Crystal & Symmetry & Case & Theory & Remark & Result \\
\hline
zinc blende boron phosphide & - & sodium atom occupying a boron lattice site & HSE06 & not converged with the cell's size & zero-phonon line (ZPL) for hole capture at q = -1 1.34 eV; Franck-Condon shift d$_{FC}$ for capture of a hole by a center of charge -1 0.21 eV; mean phonon energy of the q → q + 1 hole-capture transition with q = -1 55 meV; S (Huang–Rhys, lower bound) for h⁺ capture at q = -1 3.7; ΔE$_b$ (classical, nonradiative hole capture, q = -1) 1.57 eV; PL band maximum ħω_max for radiative capture of a VBM hole in charge state -1 1.14 eV \\
alpha-quartz SiO2 & P3221 & interstitial Cr & DD-RSH-CAM & a lower state may be missing; this method missed its lab check on levels & zero-phonon line (ZPL) for hole capture at q = +1 6.29 eV; Franck-Condon shift d$_{FC}$ for capture of a hole by a center of charge +1 1.39 eV; mean phonon energy of the q → q + 1 hole-capture transition with q = +1 80 meV; S (Huang–Rhys, lower bound) for h⁺ capture at q = +1 17.3; ΔE$_b$ (classical, nonradiative hole capture, q = +1) 4.34 eV; PL band maximum ħω_max for radiative capture of a VBM hole in charge state +1 4.91 eV \\
anatase titania & I4$_1$/amd & silver interstitial defect & HSE06 & a lower state may be missing; this method missed its lab check on levels & ZPL of the conduction-band-to-defect transition (initial charge state +3) 1.94 eV; d$_{FC}$ (electron capture, initial charge state +3) 1.22 eV; mean phonon energy E$_{ph}$ for capture of an electron by the +3 charge state 74 meV; lower limit of the Huang-Rhys parameter for electron capture at q = +3 16.4; classical NMP barrier (e⁻ capture, initial charge state +3) 0.11 eV \\
2H-aluminum nitride & - & iron interstitial defect & HSE06 & a lower state may be missing; this method missed its lab check on levels & zero-phonon line (ZPL) for hole capture at q = 0 4.05 eV; Franck-Condon shift d$_{FC}$ for capture of a hole by a center of charge 0 0.89 eV; mean phonon energy of the q → q + 1 hole-capture transition with q = 0 73 meV; S (Huang–Rhys, lower bound) for h⁺ capture at q = 0 12.3; ΔE$_b$ (classical, nonradiative hole capture, q = 0) 2.79 eV; PL band maximum ħω_max for radiative capture of a VBM hole in charge state 0 3.16 eV \\